First-principles data

According to r²SCAN+rVV10, Au(111) on CeO2(111) (fluorite structure) has a spacing of 2.38 Å.
According to r²SCAN+rVV10, the Ag (111)/rutile-type SiO2 (110) interface has a spacing of 2.22 Å.
According to r²SCAN+rVV10, the Ru (0001)/β-silicon nitride-type Si3N4 (10−10) interface has a spacing of 1.93 Å.
At the r²SCAN+rVV10 level, the Os (0001)/MgF2 (101) interface shows a spacing of 2.22 Å.
According to r²SCAN+rVV10, the Sr (111)/YF3 (010) interface has a spacing of 2.29 Å.
At the r²SCAN+rVV10 level, the Mo (110)/rutile-type TiO2 (110) interface shows a spacing of 1.37 Å.
At the r²SCAN+rVV10 level, the V (110)/tetragonal zirconia-type ZrO2 (001) interface shows a spacing of 1.29 Å.
At the r²SCAN+rVV10 level, Ca(111) on C(0001) (graphite structure) shows a spacing of 2.36 Å.
At the r²SCAN+rVV10 level, the Ag (111)/Ta2O5 (110) interface shows a spacing of 2.27 Å.
At the r²SCAN+rVV10 level, In(101) on Si3N4(10−10) (β-silicon nitride structure) shows a spacing of 2.23 Å.
According to r²SCAN+rVV10, the Ag (111)/LaGaO3 (120) interface has a spacing of 2.00 Å.
According to r²SCAN+rVV10, the Pt (111)/Pd2Si (10−11) interface has a spacing of 1.83 Å.
According to r²SCAN+rVV10, the Fe (110)/SnO (001) interface has a spacing of 2.33 Å.
At the r²SCAN+rVV10 level, Cd(0001) on Li2SiO3(100) (lithium metasilicate structure) shows a spacing of 2.72 Å.
At the r²SCAN+rVV10 level, CoAl(110) on LiCl(110) (rock salt structure) shows a spacing of 2.45 Å.
According to r²SCAN+rVV10, the Sn (100)/SrHfO3 (001) interface has a spacing of 2.09 Å.